DFT results

compound  space group  theory  magnetic moment per atom [Bohr magnetons per atom]
Mg5CdS6  P-3m1, no. 164  r²SCANh  0.0